First-principles data

With r²SCAN+rVV10, we obtain for Ca6Se5 [C2/m] an avg. on-site spring constant k of Ca of 74 N/m and an avg. on-site spring constant k of Se of 86 N/m.

Calculations on monoclinic MnZnLa2O6 [P21/c, monoclinic] with r²SCAN+U yield an avg. on-site spring constant k of La of 175 N/m, an avg. on-site spring constant k of Zn of 156 N/m, an avg. on-site spring constant k of Mn of 453 N/m and an avg. on-site spring constant k of O of 168 N/m.